Computed values

Compound; Theory; Remark; Electronic energy of reaction [eV]; Reaction free energy at 200 °C with each gas at 1 bar [eV]; Reaction free energy at 300 °C with each gas at 1 bar [eV]; Reaction free energy at 400 °C with each gas at 1 bar [eV]
reaction 1/2 [RhCl(PF3)2]2(g) → Rh(s) + 2 PF3(g) + Cl(g); rev-vdW-DF2; this method missed its lab check, putting depositions too far uphill; 3.33; 1.44; 1.08; 0.72
reaction MoCl4(g) + Si2H6(g) → Mo(s) + 2 SiCl2(g) + 3 H2(g); rev-vdW-DF2; this method missed its lab check, putting depositions too far uphill; -0.04; -1.93; -2.28; -2.63
reaction RuCp2(g) + 20 O3(g) → Ru(s) + 10 CO2(g) + 5 H2(g) + 20 O2(g); rev-vdW-DF2; this method missed its lab check, putting depositions too far uphill; -66.89; -76.56; -78.49; -80.38